Formula, Space group, Case, Method, Remark, E_form [eV per atom]
NbCuCs2S4, "Fddd, no. 70", -, r2SCAN meta-GGA, -, -1.31
Zn3CdSe2Te2, "P3m1, no. 156", -, rMS-RPBEl, doubtful: it includes the strain energy of another functional's geometry, -0.46
In3AgAu2YCa2, "Amm2, no. 38", -, HSE06 hybrid DFT, doubtful: it includes the strain energy of another functional's geometry, -0.64
Sn3Cu10, "P6_3/m, no. 176", -, r²SCAN+rVV10, -, 0.01
ordered In0.5Ga0.5S, "I4/mcm, no. 140", -, MACE-MPA-0 (machine-learned potential), -, -0.53
Mo2Ta5, "I4/mmm, no. 139", -, DFT (PBEsol), -, -0.11
RhNbTaTi, "P4mm, no. 99", -, r2SCAN meta-GGA, -, -0.38
NiFe2W, "I-4m2, no. 119", -, r2SCAN meta-GGA, -, 0.14
Ga3SiSn4Bi4, "Cm, no. 8", -, r2SCAN meta-GGA, -, 0.27
Ag7Pd2, "P-62m, no. 189", -, r2SCAN meta-GGA, -, -0.02
silver(II) triflate (AgC2S2O6F6), "P-1, no. 2", "freestanding sheet, 1 monolayer", HSE06+D3(BJ), doubtful: it includes the strain energy of another functional's geometry, -1.30
Ge5S2Se2Te, "R3m, no. 160", -, DFT-LDA, doubtful: it includes the strain energy of another functional's geometry, -0.22